Simulation summary

[rev-vdW-DF2] hydroxyl-terminated monoclinic HfO2(-111) with 2.3 terminal and 2.3 bridged OH per nm², band of the bend of OH bonded to two Hf (the 2nd highest in wavenumber of 4 such; 2 modes per cell) at the reacting site after the step (O)2HfCl2* + H2O → (O)2HfCl(OH)* + HCl (earlier: HfCl4 binds at O-H and loses Cl as HCl, then the grafted group loses Cl as HCl to another O-H), supercell cross-section 1.3 nm² (remark: such values missed their lab check in r2SCAN+rVV10; the product may have lower forms): intensity-weighted band center in the harmonic approximation = 934 1/cm
[r2SCAN+rVV10//rev-vdW-DF2] Co(CH2CHCH2)(CO)3* → Co(CH2CHCH2)(CO)2* + CO* step on Si-terminated CoSi2(111) already holding 5.4 CH3* per nm², cell cross-section 1.49 nm^2 (remark: the same calculation in rev-vdW-DF2 missed its lab check on clean surfaces' barriers; the surface itself rearranges; only an estimate, as no saddle converged): ETS − EIS, with the adsorbed reactant as initial state = 1.04 eV